DFT results

Q: What does ωB97M-V/SMD//B3LYP-D4 with 12 explicit outer waters give for the aqueous equilibrium [Ta(O2)(OH)3(H2O)2] + H2O2 ⇌ [Ta(O2)2(OH)(H2O)3] + H2O (ligand, in any protonation state: peroxide) (remark: not checked against measurements, and ωB97M-V/SMD's mean absolute error on binding constants is 1.8 log units)?
A: The log Keq at 25 °C is 5.8 and the standard reaction Gibbs energy at 25 °C is -33.1 kJ/mol.

Task: estimate the ωB97M-V/SMD//B3LYP-D4 with no outer waters result for the aqueous ligand substitution [MoO2(OH)2(H2O)] + C4H6O5 → [MoO2(C4H4O5)(H2O)2] + H2O (ligand, in any protonation state: L-malate) (remark: not checked against measurements, and ωB97M-V/SMD's mean absolute error on binding constants is 8.1 log units).
Answer: log Keq at 25 °C 1.4 and standard reaction Gibbs energy at 25 °C -7.9 kJ/mol

Task: estimate the PBE0-D3(BJ)/SMD//B3LYP-D4 with no outer waters result for the aqueous equilibrium [TaO(OH)3(H2O)2] + C5H2F6O2 ⇌ [Ta(C5HF6O2)(OH)4] + 2 H2O (ligand, in any protonation state: hexafluoroacetylacetonate) (remark: not checked against measurements, and ωB97M-V/SMD's mean absolute error on binding constants is 8.1 log units).
Answer: log Keq at 25 °C 9.4

Q: What does DLPNO-CCSD(T)/CBS//B3LYP-D4 plus ωB97M-V/SMD solvation with no outer waters give for the aqueous equilibrium [Sn(OH)6]²⁻ + H2O2 ⇌ [Sn(HO2)(OH)5]²⁻ + H2O (ligand, in any protonation state: peroxide) (remark: not checked against measurements, and ωB97M-V/SMD's mean absolute error on binding constants is 8.1 log units)?
A: The log Keq at 25 °C is 2.5.

Task: estimate the LC-ωPBE-D3(BJ)/SMD//B3LYP-D4 with no outer waters and a literature proton hydration energy result for the aqueous equilibrium [WO3(OH)]⁻ + Cl⁻ + H2O + H⁺ ⇌ [WO2Cl(OH)2(H2O)]⁻ (remark: not checked against measurements, and ωB97M-V/SMD's mean absolute error on binding constants is 8.1 log units).
Answer: log Keq at 25 °C 6.9

Task: estimate the r2SCAN-D4/SMD//B3LYP-D4 with 12 explicit outer waters result for ligand substitution in aqueous medium ([As(OH)3] + C6H6O2 ⇄ [As(C6H4O2)(OH)] + 2 H2O) (ligand, in any protonation state: catecholate) (remark: not checked against measurements, and ωB97M-V/SMD's mean absolute error on binding constants is 1.8 log units; a structure keeps a stray imaginary mode).
Answer: log Keq at 25 °C -2.5

Task: estimate the PBE0-D3(BJ)/SMD//B3LYP-D4 with no outer waters and a literature proton hydration energy result for the aqueous equilibrium [MoO(OH)3(H2O)] + Cl⁻ + H⁺ ⇌ [MoOCl(OH)2(H2O)2] (remark: not checked against measurements, and ωB97M-V/SMD's mean absolute error on binding constants is 8.1 log units).
Answer: log Keq at 25 °C 9.2

Q: What does ωB97M-V/SMD//B3LYP-D4 with no outer waters give for the formation of [TeOF3(OH)2]⁻ and H2O from [TeOF2(OH)3]⁻ and HF in aqueous media (remark: not checked against measurements, and ωB97M-V/SMD's mean absolute error on binding constants is 8.1 log units)?
A: The log Keq at 25 °C is 4.0 and the standard reaction Gibbs energy at 25 °C is -23.0 kJ/mol.

Q: What does LC-ωPBE-D3(BJ)/SMD//B3LYP-D4 with no outer waters give for the aqueous equilibrium [Ge(H3SiO4)(OH)3] + H4SiO4 ⇌ [Ge(H3SiO4)2(OH)2] + H2O (ligand, in any protonation state: silicate) (remark: not checked against measurements, and ωB97M-V/SMD's mean absolute error on binding constants is 8.1 log units)?
A: The log Keq at 25 °C is 0.1.

Q: What does r2SCAN-D4/SMD//B3LYP-D4 with 12 explicit outer waters give for the aqueous ligand substitution [NbOF2(OH)(H2O)2] + HF → [NbOF3(H2O)2] + H2O (remark: not checked against measurements, and ωB97M-V/SMD's mean absolute error on binding constants is 1.8 log units)?
A: The log Keq at 25 °C is 2.0.

Task: estimate the r2SCAN-D4/SMD//B3LYP-D4 with no outer waters result for the aqueous equilibrium [MoO2F3(H2O)]⁻ + HF ⇌ [MoOF4(OH)]⁻ + H2O (remark: not checked against measurements, and ωB97M-V/SMD's mean absolute error on binding constants is 8.1 log units).
Answer: log Keq at 25 °C -1.5

Task: estimate the LC-ωPBE-D3(BJ)/SMD//B3LYP-D4 with no outer waters result for the aqueous equilibrium [WO2(OH)2(H2O)2] + C6H5NO2 ⇌ [WO2(C6H4NO2)(OH)(H2O)] + 2 H2O (ligand, in any protonation state: picolinate) (remark: not checked against measurements, and ωB97M-V/SMD's mean absolute error on binding constants is 8.1 log units).
Answer: log Keq at 25 °C 6.9